Simulation summary

## A15 Nb₃Ga
PW91 results
remark: doubtful: it includes the strain energy of another functional's geometry
formation energy per atom: -0.2 eV/atom

## rhombohedral SnSi₅C₆ (space group R3, rhombohedral)
PET-OMat-S (machine-learned potential) results
average volume per atom: 11 Å³ per atom